DFT results

r²SCAN+rVV10 predicts that calcium-ferrite-type CaCo2O4 (partner: Pd(001), face: (0 0 1)) has a Wad on Pd(001) (r²SCAN+rVV10) of 2.81 J m-2.